compound	case	functional	remark	energy at the Si site in bulk Si₀.₅Ge₀.₅ relative to the main interface site [eV]	energy at the Ge site in bulk Si₀.₅Ge₀.₅ relative to the main interface site [eV]	energy at the Ge site in the sixth atomic layer of Si₀.₅Ge₀.₅ relative to the main interface site [eV]	energy relative to the main interface site (Si site, third atomic layer of Si₀.₅Ge₀.₅) [eV]	ΔE vs. main interface site (Ge site, Si₀.₅Ge₀.₅ atomic layer 1) [eV]	ΔE vs. main interface site (Ge site, NiSi₀.₅Ge₀.₅ atomic layer 1) [eV]
P in place of Ge or Si at the interface of NiSi0.5Ge0.5(10-1) on Si0.5Ge0.5(111)	1.88×10¹⁴ per cm²	r2SCAN	an idealized interface; this method failed its lab check	1.48	1.41	1.37	1.22	0.87	0.00